Task: estimate the GW (G0W0@r2SCAN) result for Sr₂IrNbO₆ (space group C2/m).
Answer: computed smallest direct gap 2.71 eV, quasiparticle weight at the valence band maximum 0.74, quasiparticle residue at the bottom of the conduction band 0.76, computed E_gap with SO coupling 2.55 eV and computed SOC-corrected minimum direct gap 2.61 eV

Task: estimate the r²SCAN result for MgNi2Zn (space group I4/mmm).
Answer: nearest-neighbour Mg–Ni distance 2.54 angstrom and nearest-neighbour Ni–Zn distance 2.54 angstrom

Q: What does r²SCAN give for Mn3Zn (space group P4/mmm)?
A: The real part of the dielectric constant at a wavelength of 633 nm is 0.04 and the imaginary relative permittivity (2nk) at 633 nm is 13.

Task: estimate the r²SCAN result for DyTiGe (space group P4/nmm).
Answer: modulus of rigidity (G) 59.6 GPa, Young's modulus E 147 GPa, Poisson's coefficient ν 0.24, ρ 7.49 g/cm3, bulk modulus 93.2 GPa and universal anisotropy 0.67

Task: estimate the r²SCAN result for Er₅Ni₂In₄ (space group Pbam).
Answer: ⟨q_Bader⟩(Er) 1.38 e, ⟨q_Bader⟩(Ni) -1.35 e and ⟨q_Bader⟩(In) -1.04 e

Q: What does r²SCAN give for Zr6CuSe2 (space group P-62m)?
A: The density of electronic states at εF is 0.46 per eV per atom.

Task: estimate the r2SCAN+rVV10 result for Mn₂PtTe₆ (space group P3̄1m).
Answer: volume per atom 26.1 Å^3/atom

Q: What does r²SCAN give for FeCoSb₆ (space group C2/m)?
A: The magnitude of the Fe spin magnetic moment with spin-orbit coupling is 1.52 μB.